1. V₅Se₄ in I4/m, at 4 GPa: r²SCAN N(E) within ~0.2 eV of E_F 0.658 states/eV per atom
2. CrH3 in Pm-3m: r²SCAN N(E) within ~0.2 eV of E_F 0.163 states/eV per atom, average electron speed at the Fermi level 5.026 10⁵ m/s, DOS spin polarization near E_F -41.22 %, largest atomic spin magnetic moment 2.646 μB
3. Zr₅Te₄ in I4/m, -4.5% biaxial strain in the (001) plane, other dimensions held: optB86b-vdW N(E) within ~0.2 eV of E_F 0.570 states/eV per atom
4. GdO₂ in Fm-3m: MVS N(E) within ~0.2 eV of E_F 0.708 states/eV per atom, average electron speed at the Fermi level 2.720 10⁵ m/s, DOS spin polarization near E_F 100 %, largest atomic spin magnetic moment 6.663 μB
5. NbMo6 in Fmmm: MS-PBEl N(E) within ~0.2 eV of E_F 0.508 states/eV per atom
6. Ti6CoAg in I4/mmm: GGA-PBEsol N(E) within ~0.2 eV of E_F 1.093 states/eV per atom, Hill-averaged shear modulus G_H 51.13 GPa, E_Hill 136.2 GPa, C11 198.8 GPa, C12 95.21 GPa, C13 119.9 GPa
7. AuCaAs in P-6m2: mBEEF N(E) within ~0.2 eV of E_F 0.241 states/eV per atom, average electron speed at the Fermi level 4.554 10⁵ m/s
8. Ti₂FeSi₂ in P4/mbm: GGA-PBEsol N(E) within ~0.2 eV of E_F 0.605 states/eV per atom, DOS spin polarization near E_F -9.80 %, largest atomic spin magnetic moment 0.908 μB
9. Y4ZrN5 in I4/m: BEEF-vdW N(E) within ~0.2 eV of E_F 0.152 states/eV per atom
10. Zn₅Pd₄Rh in P4/mmm, +3% uniaxial strain along [001]: HSE12s N(E) within ~0.2 eV of E_F 0.237 states/eV per atom
11. FeHf₂Si₂ in C2/m: SOGGA N(E) within ~0.2 eV of E_F 0.501 states/eV per atom
12. Fe₅Hf in F-43m, +2% biaxial strain in the (001) plane, other dimensions held: WC N(E) within ~0.2 eV of E_F 0.854 states/eV per atom, DOS spin polarization near E_F -25.31 %, largest atomic spin magnetic moment 2.786 μB